Simulation summary

orthorhombic Hf2TiN3 [Immm], (001) face, slab thickness = 9.4 Å | MACE-MPA-0 (machine-learned potential) | surface formation energy 2.46 J/m2
chalcopyrite Ga0.5Al0.5P, (110) face, slab thickness = 7.7 Å | DFT-PBEsol | surface formation energy 0.93 J/m2
rhombohedral ordered Cs0.5K0.5Br [R-3m], (11-20) face, slab thickness = 5.0 Å | DFT-PBE | surface formation energy 0.15 J/m2
CuSnP2 [I-42d], (110) surface, 3.9 Å film | DFT (LDA) (remark: doubtful: it includes the strain energy of another functional's geometry) | surface formation energy 0.86 J/m2
hexagonal Be [P63/mmc], (11-20) face, slab thickness = 3.4 Å | DFT-PBEsol (remark: doubtful: it includes the strain energy of another functional's geometry) | surface formation energy 2.31 J/m2; vs observed: Be (hcp, P63/mmc): mean surface energy 1 J/m²
cubic Hf2RuNi [Fm-3m], (110) face, slab thickness = 4.5 Å | SevenNet-l3i5 (machine-learned potential) | surface formation energy 1.05 J/m2
rhombohedral Hf2PtNiGe2 [R3m], (11-20) face, slab thickness = 8.4 Å | DFT-PBE (remark: doubtful: it includes the strain energy of another functional's geometry) | surface formation energy 1.99 J/m2
Cu4Al3 [R-3m], (11-20) surface, 4.0 Å film | RPBE (remark: doubtful: it includes the strain energy of another functional's geometry) | surface formation energy 1.23 J/m2
cubic SnS2 [Fd-3m], (001) face, slab thickness = 10.4 Å | LAK (remark: doubtful: it includes the strain energy of another functional's geometry) | surface formation energy 0.38 J/m2
monoclinic AgIn [C2/m], (100) face, slab thickness = 9.6 Å | DFT-PBE | surface formation energy 0.45 J/m2
wurtzite MgTe, (11-20) face, slab thickness = 9.2 Å | PET-OMAD-S+D3(BJ) (machine-learned potential) | surface formation energy 0.51 J/m2
perovskite BaZrS3 [Pnma], (001) face, slab thickness = 6.9 Å | DFT-PBE (remark: doubtful: it includes the strain energy of another functional's geometry) | surface formation energy 0.46 J/m2
monoclinic YScIn2N4 [C2/m], (010) face, slab thickness = 8.3 Å | MACE-MPA-0+D3(BJ) (machine-learned potential) | surface formation energy 2.12 J/m2
orthorhombic NbW [Cmme], (110) face, slab thickness = 9.2 Å | DFT-PBE | surface formation energy 2.92 J/m2
monoclinic InTe [C2/m], (100) face, slab thickness = 11.5 Å | PW91 (remark: doubtful: it includes the strain energy of another functional's geometry) | surface formation energy 0.27 J/m2
trigonal SrGa2H2 [P-3m1], (11-20) face, slab thickness = 6.7 Å | WC (remark: doubtful: it includes the strain energy of another functional's geometry) | surface formation energy 1.10 J/m2